Calculated properties

| crystal | symmetry | functional | remark | result |
|---|---|---|---|---|
| Mo3NbN4 | P-6m2, hexagonal | PET-OMat-S (machine-learned potential) | without LO-TO splitting | highest zone-center phonon frequency 621 cm⁻¹ |
| Bi2ScAlO6 | P4/mmm | PET-OMAD-S (machine-learned potential) | - | volume 11.8 Å³ per atom |